| compound | symmetry | theory | electronic band gap at the HSE06 level [eV] |
|---|---|---|---|
| BiIn31Se32S16 | Cm | DFT-HSE06 | 2.18 |